Within ωB97X-D3(BJ), gaseous ReF2⁻ (quintet, anion of: rhenium difluoride) is found to have a ZPE of 0.085 eV.
adsorbed SiH4 on the Si-terminated (111) surface of C54-phase TiSi2 at a preadsorbed Si coverage of 8.8 atoms nm⁻² (periodic surface cell of 1.36 square nanometres) was studied in RPBE//rev-vdW-DF2 (remark: the same calculation in rev-vdW-DF2 missed its lab check on clean surfaces; a pose with a barely broken bond is lower; an adsorbed state may be short-lived), where its ΔΔE_ads vs. clean surface (positive = weaker binding) equals 0.03 eV.
SiCl4 adsorbed on fluorinated MgO(111), with 13.1 bridging F per nm² (undissociated, 1.09 molecules/nm²) was studied in ωB97M-V//r2SCAN+rVV10 (remark: not checked against measurements), where its energy of adsorption, negative when adsorption is favorable equals -0.36 eV.
Within optB88-vdW//rev-vdW-DF2, the reaction HfCl4* → HfCl3* + Cl* on Si-terminated HfSi(210) (axes b < c < a) (remark: this method puts whole depositions too far uphill) is found to have a ΔE_rxn (species adsorbed separately) of 0.05 eV.
Within DFT (LDA), anatase TiO2 with 1 Sc for Ti and 1 P for Ti in 8 formula units (lowest arrangement found, stress-free) (remark: the same calculation in r2SCAN+rVV10 missed its lab check; these methods wrongly put other TiO2 phases below rutile) is found to have a total energy with respect to the rutile phase of -49.8 meV per formula unit.
Ga(NMe2)3 adsorbed on hydroxylated wurtzite ZnO(10-10), with 3.0 terminal OH, 3.0 bridging OH and 3.0 H2O per nm² (coverage 0.75 per nm², intact) was studied in r2SCAN+rVV10 (remark: not checked against measurements; counts from the monomer, though the vapour can be largely dimers; at best metastable, as a reacted form is lower in r2SCAN+rVV10; a bond of the surface opens), where its energy of adsorption, negative when adsorption is favorable equals -1.72 eV.
gaseous RuF5 (name: ruthenium pentafluoride) was studied in ωB97M-V//ωB97X-D3(BJ) (remark: not checked against measurements; unsure, as CCSD(T) disagrees), where its vertical ionisation energy (VIE) equals 13.12 eV.
Within optB88-vdW//rev-vdW-DF2, the (111) surface of Ir [Fm-3m] (remark: not checked against measurements) is found to have a specific surface energy of 2.4 J/m².